DFT results

| Compound | Case | Theory | Remark | Transition-state energy (relative to the separated reactants) [eV] | Activation barrier (from the adsorbed state) [eV] | Shift of the transition-state energy by the inhibitor (inhibited less uninhibited surface, each at its best site) [eV] | Reaction energy (from the separated reactants to the adsorbed products) [eV] | Reaction energy (from the separated reactants to the separated products) [eV] |
|---|---|---|---|---|---|---|---|---|
| amorphous SiO2 with 4.1 OH per nm² | reaction O-H* + Hf(NO3)4 → O-Hf(NO3)3* + HNO3 at a full inhibitor layer of (dimethylamino)trimethylsilane (bound by SiMe3(NMe2) + H* → SiC3H9* + C2H7N; 2.8 per nm²), less one molecule per cell,, 1.45 nm² cell | r2SCAN+rVV10 | not checked against measurements; one patch of a glass that a learned potential made; the slab has a lower form | -0.70 | 0.34 | -0.21 | -0.73 | 0.15 |